## B diffusion along the Σ3 (110) twist grain boundary in bcc Mo
DFT-PBEsol results
remark: the same calculation in r2SCAN missed its lab check
relative stability of substitutional B (energy above the lowest-energy B state there): 0.90 eV
energy of B in the interstitial position above its ground-state configuration there: 0.00 eV

## H interstitial in amorphous In-Ga-Sn-O (In:Ga:Sn = 1:1:1), -1 charge state, H–Ga and H–In bond lengths 1.58 and 1.94 Å, shortest H···O distance 2.42 Å
DFT-r2SCAN results
remark: a learned potential made the glass; this method's wavenumbers just missed their lab check
largest harmonic wavenumber of the hydrogen vibrations: 2015 cm-1
Q_B(H): -0.44 e

## IrO₂/o-Hf₀.₅Zr₀.₅O₂/IrO₂ stack in short circuit ((001)-oriented Pca2_1 film, O-terminated (100) electrodes), 8 cation planes thick, ordered alloy, rutile IrO2 strained to fit the film, abrupt single-domain model, polarization counted from cubic fluorite, with 1/2 O removed for each outermost cation at its top interface, polarized away from the top interface
PBEsol with a finer k-mesh on r2SCAN+rVV10 geometries results
remark: the same calculation in HSE06 missed its lab check
Schottky barrier for electrons Φ_Bn (P away from the contact): 2.01 eV
electron barrier height for polarization directed toward the interface: 1.09 eV
hole Schottky barrier height with polarization pointing away from the interface: 2.01 eV
hole barrier Φ_h at the interface with positive bound polarization charge: 2.93 eV

## Ga₃AlP₄ in P4̄3m, No. 215, F at an interstitial site, alloy with ordered site occupancies
DFT-r2SCAN results
Bader charge of the F atom in charge state +1: -0.91 e
Bader charge of the F atom in charge state -1: -0.92 e

## (V_N + F) near the interface of GaN(0001) with overlying Al₂O₃, depth 6.2 Å in the GaN, N-polar (0001̄) face against Al₂O₃, interface 2
HISS results
remark: one site in one model; shallow levels aren't counted
lowest-energy charge state with the Fermi level at the GaN valence band edge: 2 e
thermodynamically stable charge state at E_F = E_CBM in GaN: 0.00 e

## quartz (SiO₂) in P3₂21, No. 154, Ir incorporated on the Si sublattice, charge -2, spin 1/2, about C1 symmetry, nucleus: Ir with 4 O at 1.98 to 2.05 Å, part of the defect and with the most spin
PBEsol on HSE06 geometries results
remark: transition-metal guests' couplings missed their lab check; the orbital term is left out, and may be large; the isotropic part lacks core polarization
anisotropic ¹⁹³Ir hyperfine constant b (A∥ = a + 2b): -24.2 MHz

## surface reaction HfF₄(ads) + H(ads) → HfF₃(ads) + HF(ads) on Si-terminated HfSi(210) (lattice parameters b < c < a)
optB88-vdW//rev-vdW-DF2 results
remark: the same calculation in rev-vdW-DF2 missed its lab check
activation barrier with respect to the separately adsorbed reactants: 2.23 eV

## single Si adatom on the Rh(111) surface
transition-state theory on r2SCAN+rVV10 with PBEsol's prefactor results
remark: this method missed its lab check on barriers; the slab's magnetism may be an artefact
hopping rate per path in the easiest direction at 25 °C: 9.2e+06 s⁻¹
hopping rate per path in the easiest direction at 100 °C: 1.3e+08 s⁻¹
hopping rate per path in the easiest direction at 250 °C: 2.7e+09 s⁻¹
hopping rate per path in the easiest direction at 400 °C: 1.5e+10 s⁻¹